DFT results

compound	symmetry	case	theory	remark	result
CoSn-type PbRh	-	at the r2SCAN equilibrium geometry	r2SCAN + spin-orbit coupling + Boltzmann transport with a constant mean free path	the same calculation in r2SCAN missed its lab check; so anisotropic that a polycrystal's value can lie far from the mean	apparent carrier density from the size of the mean Hall coefficient at 295 K 0.706 ×10²² cm⁻³
In-Ga-Zn oxide (amorphous, 2:3:1 metal atomic ratio)	-	O atom (bonded to 1 In and 2 Ga; 2.98 Å from the defect) at an O vacancy holding one H (charge -1; as H on metal; the missing O was bonded to 1 In and 2 Ga; nearest metals Ga at 1.6 Å, Ga at 2.2 Å, In at 2.5 Å, Ga at 2.7 Å and Ga at 3.5 Å)	HSE06 on r2SCAN geometries	such values missed their lab check; a learned potential made the glass; it may ionize in a larger cell; metals trap two of the electrons, and in HSE06 such forms are almost never as stable as charge +1	quadrupole coupling C_Q of ¹⁷O 5.12 MHz
amorphous HfO2 with 6.7 OH groups/nm²	-	Mo atom (bonded to 6 F, and to O of the surface) of intact adsorbed MoF6, at a coverage of 0.84/nm²	PBEsol ΔSCF on r2SCAN+rVV10 geometries	its lab check passed, but had no case like this; one small patch, and a learned potential made the glass; partly dissociated, with a bond stretched by over 18%; its calibration, in a metal, may not carry over; a bond of the surface opens; less sure, as electrons probably drifted into a level that the hole pulls down; functionals disagree widely; less sure for a transition metal in a compound	core-level Mo 3d5/2 binding energy (from the vacuum level of the adsorbate-free surface, calibrated to one measured line) 238.29 eV
4H-silicon carbide	-	Ti-for-C substitution (Ti_{C}), 4H, C(h) site, q = +2, Ti off-site in an interstitial-vacancy-like geometry, no phonon-carrier scattering, n_def = 1e20 cm⁻³	r2SCAN + T-matrix and Boltzmann transport	this method missed its lab check on dopants that give free carriers	mean phonon-defect scattering rate from the mass change alone (2 THz) 0.12 ns⁻¹; mean phonon-defect scattering rate from the mass change alone (3 THz) 0.72 ns⁻¹; mean phonon-defect scattering rate from the mass change alone (4 THz) 2.8 ns⁻¹; mean phonon-defect scattering rate from the mass change alone (6 THz) 28 ns⁻¹; mean phonon-defect scattering rate from the mass change alone (8 THz) 110 ns⁻¹; mean phonon-defect scattering rate from the mass change alone (12 THz) 40 ns⁻¹
bare Mo(110) surface	-	reaction Mo(cht)(CO)3 → Mo(cht)(CO)2* + CO* (Mo(cht)(CO)3 = tricarbonyl(cycloheptatriene)molybdenum) at a full inhibitor layer of acetylacetone (enol) (bound by Hacac → C5H7O2* + ½ H2; 3.3 per nm²), 1.54 nm² supercell	optB88-vdW//r2SCAN+rVV10	not checked against measurements; from a constrained structure, not a true saddle	transition-state energy (relative to the separated reactants) 3.03 eV; activation barrier (from the adsorbed state) 3.84 eV; shift of the transition-state energy by the inhibitor (inhibited less uninhibited surface, each at its best site) 7.67 eV
rutile germania	P42/mnm	Al-for-Ge substitution (Al_{Ge}), charge -1, atom: Ge with 6 O at 1.85 to 1.91 Å, 2.8 Å from the defect	HSE06 ΔSCF on r2SCAN geometries	such values missed their lab check	core-level Ge 2p binding-energy shift (relative to the perfect crystal) -0.43 eV
vacuum-separated Hf0.5Zr0.5O2 (001) slab containing 8 cation planes and constructed from the tetragonal structure (space group P42/nmc)	-	top and bottom each with 2 replacement(s) of one O by 2 F per 26 Å² cell, alternating atomic layers of Hf and Zr, (hkl) in the 3.6 × 3.6 × 5.2 Å setting	one-shot HSE06 on r2SCAN+rVV10 orbitals and geometries	not checked against measurements; the film left that phase as it relaxed, and what it became depends on the search; the k-mesh can miss a band edge	ionisation energy (mean of both faces) 9.35 eV; electron affinity (mean of both faces) 3.41 eV; calculated band gap (counting any surface states) 5.94 eV
V_O near the a-HfO2/a-SiO2 interface	-	1.2 Å into the amorphous HfO2 from interface 1, total charge 0, reaction: the O vacancy + H2 → 2 H on its cations	r2SCAN+rVV10	one path at one site in one model; the H2 is bound to the site; not checked against measurements	forward barrier 0.09 eV; reverse barrier 1.87 eV; reaction energy (final less initial state) -1.78 eV
free pair of neutral aluminum and gallium atoms	-	lowest state found, E(AB) − E(A) − E(B)	scalar-relativistic PBE0	not checked against measurements	interaction energy (1.1 Å apart) 41.93 eV; interaction energy (1.2 Å apart) 28.42 eV; interaction energy (1.3 Å apart) 19.44 eV; interaction energy (1.4 Å apart) 13.19 eV; interaction energy (1.5 Å apart) 8.726 eV; interaction energy (1.6 Å apart) 5.514 eV
Lu-substituted wurtzite Al0.83Sc0.17N (12.5% cation-site substitution)	-	unstressed, one Al34Sc8Lu6N48 SQS, uniform polarity inversion across the flat-layer hexagonal state	DFT-r2SCAN	not checked against measurements	switching barrier 135.3 meV per formula unit; energy of the reversed state relative to the start, with the dopants left in place -0.3 meV per formula unit; spontaneous polarization (half the charge switched along c) 112.4 μC/cm²
Ruddlesden-Popper phase Ca3Hf2O7	-	at zero stress	HSE06 on r2SCAN+rVV10 geometries	not checked against measurements	energy relative to 2 perovskite CaHfO3 + 1 rock-salt CaO 182.1 meV per formula unit
anatase TiO2	I41/amd	interstitial F	DFT-HSE06	a lower state may be missing; the carriers may be the host's own; a charge may not be stable; the guest may have taken a host atom's site; this method missed its lab check	highest stable charge 3 e